1. tetragonal K3Na2In4I9 in I4/mmm, tetragonal: r2SCAN+rVV10 average volume per atom 40 Å3/atom
2. triclinic PbCe2ThGe4O16(1-20) surface in P1, triclinic: DFT-r2SCAN adsorption energy of atomic hydrogen on a surface anion -2.24 eV
3. orthorhombic Cs2SnO3 (cesium stannate) in Cmcm, orthorhombic: the study of doping limits (r2SCAN, against HSE06's band edges) n-type doping limit (E_CBM − E_F) 0.19 eV
4. orthorhombic Ca3PbS4 in Cmmm, orthorhombic: DFT-HSE06 calculated VBM–CBM gap 3.1 eV
5. orthorhombic Sr29La2O32 in Cmmm, orthorhombic: r2SCAN, harmonic minimum optical phonon frequency at q = 0 (r2SCAN, imaginary given as negative) 82 cm^-1, highest q = 0 phonon frequency from the analytic part of the r2SCAN dynamical matrix 487 cm^-1, minimum r2SCAN phonon frequency at cell-doubling zone-boundary points (negative if imaginary) 48 cm^-1, wavenumber of the largest imaginary mode at the r²SCAN level (written as negative, 0 if absent) 0 cm^-1, highest lattice vibrational frequency from the r2SCAN meta-GGA 488 cm^-1, first moment of the normalized r2SCAN phonon density of states 224 cm^-1
6. orthorhombic K3TaNb2O9 in Cmm2, orthorhombic: DFT-r2SCAN E_f -2.8 eV per atom
7. orthorhombic CaMgO2 (calcium magnesium oxide) in Pnma, orthorhombic: DFT-r2SCAN average volume per atom 12 Å3/atom
8. tetragonal NaBaAgSiO4 in P-421m, tetragonal: DFT-HSE06 calculated E_g (direct) 3.53 eV, calculated band gap including spin-orbit coupling 3.46 eV
9. CaBe5 in P6/mmm: DFT-PBEsol average volume per atom 12 Å3/atom
10. hexagonal Ti2BP(10-13) surface in P63/mmc, hexagonal: DFT-r2SCAN E_surf 2.0 J m-2
11. monoclinic Ni5O6 in Cm, monoclinic: r2SCAN+U+rVV10 average volume per atom 9 Å3/atom
12. orthorhombic AgAl2AsS2 in Cmc21, orthorhombic: DFT-r2SCAN total magnetic moment per atom 0.0 μB/atom
13. monoclinic B3AsP2(11-1) surface in Cc, monoclinic: DFT-r2SCAN (remark: may be polar) E_surf 1.9 J m-2
14. trigonal Zr6In4C3H2 in P-3m1, trigonal: DFT-r2SCAN bulk modulus 116 GPa
15. orthorhombic CaAs2O6 in Pbcn, orthorhombic: DFT-HSE06 E_f -1.8 eV per atom
16. hexagonal GaTaW8Se6S12 in P63/mmc, hexagonal: DFT-HSE06 calculated VBM–CBM gap 1.8 eV